Computed values

Crystal, Space group, Method, Calculated band gap [eV]
NaYSi2O6, C2/c, HSE, 6.75
Cu2 F9 Rb3 Zn1, C2, r2SCAN+U, 2.61
Bi2 Pd8 Sb1, Immm, r²SCAN, 0.00
Cl12 Mo1 Se2, Fdd2, HSE, 1.52